Compound & Case & Theory & Remark & Result \\
\hline
amorphous indium zinc oxide with an atomic In:Zn ratio of 5:1 & O atom (bonded to 3 In and 1 Zn; 3.26 Å from the defect) at interstitial H (charge -1; as a hydroxyl; nearest metals In at 2.7 Å, In at 2.8 Å, In at 2.8 Å, In at 2.8 Å and In at 2.9 Å) & r2SCAN & not checked against measurements; a learned potential made the glass; metals trap two of the electrons, and in HSE06 such forms are almost never as stable as charge +1; includes a lasting rearrangement of the glass; without the cell's charged background, about 0.2 eV higher per unit of positive charge; with the core hole its sign may differ & initial-state chemical shift of the O 1s binding energy from its mean in the defect-free film -0.47 eV; ΔE_B(O 1s, initial state) with respect to the same site in the defect-free cell 0.01 eV \\
fcc Rh(111) / 1 atomic plane of rock-salt TiN(001) / fcc Rh(111) junction & written from the bottom layer up, lattice-matched with 16:11:16 surface cells, strains up to 1.6%, close-packed rows misoriented by 4° at the lower interface and 4° at the upper, upper lead a twin of the lower & RPBE & the same calculation in r2SCAN missed its lab check; an idealized interface & W_adh (TiN/upper Rh) 1.59 J/m2 \\
Pb segregated to a substitutional site at the Σ5 (210)[001] STGB in fcc Al & 1 Pb per 0.18 nm² of GB, tension ⊥ GB, 0 K, fixed lateral cell, 32-site bicrystal, min. lateral size 4.0 Å, GB–GB distance 15 Å & RPBE & not checked against measurements; usually a few % past an instability & theoretical tensile strength (peak normal stress) 4.4 GPa \\
reaction MnI2(g) + e⁻ → MnI⁺(g) + I⁻(g) + e⁻ & - & CCSD(T)//ωB97X-D3(BJ) & not checked against measurements & E_th (thermochemical, 0 K) 7.88 eV \\